Calculated properties

Crystal, Symmetry, System, Method, Remark, Result
FeNiGe, P63/mmc, -, DFT (PBEsol), not the ground state, D(E) averaged from about 0.2 eV below to about 0.2 eV above EF 1.058 states/eV per atom; spin polarization P close to the Fermi level -52.68 %; maximum atom-resolved spin moment 2.075 μB
TiMoGe2, P-6m2, +0.8% biaxial strain in the (0001) plane, optB88-vdW, -, "D(E) averaged from about 0.2 eV below to about 0.2 eV above EF 0.695 states/eV per atom; mean Fermi velocity ⟨vF⟩ 3.270 10⁵ m/s; strain energy 0.886 meV atom⁻¹; average in-plane normal stress (+ tensile, − compressive) 0.824 GPa"
intermetallic Ti2Ta2Co5Ni, P4mm, -, DFT (r2SCAN), -, D(E) averaged from about 0.2 eV below to about 0.2 eV above EF 0.846 states/eV per atom; spin polarization P close to the Fermi level 15.75 %; maximum atom-resolved spin moment 1.463 μB
niobium nitride (Nb3N2), R-3m, -, DFT (PBEsol), -, D(E) averaged from about 0.2 eV below to about 0.2 eV above EF 0.440 states/eV per atom
ordered TiSi0.5Ge0.5, Pmmm, "+1.5% shear, axes [010] and [001]", DFT (LDA), -, D(E) averaged from about 0.2 eV below to about 0.2 eV above EF 0.558 states/eV per atom; strain energy -0.355 meV atom⁻¹; shear stress σs -0.451 GPa
intermetallic Ag3Cu3Sn2, Pmm2, -, vdW-DF-C09, -, D(E) averaged from about 0.2 eV below to about 0.2 eV above EF 0.272 states/eV per atom
ruthenium nickel phosphide (Ru3Ni3P4), Pmm2, -, DFT (PBE), -, D(E) averaged from about 0.2 eV below to about 0.2 eV above EF 0.523 states/eV per atom; maximum atom-resolved spin moment 0.259 μB
ordered Sn0.25Si0.25Ge0.5, R3m, "ε = +2.4% along [0001], all other strain components zero", DFT (PBEsol), -, D(E) averaged from about 0.2 eV below to about 0.2 eV above EF 0.075 states/eV per atom; strain energy 5.857 meV atom⁻¹; tension-positive uniaxial stress 2.973 GPa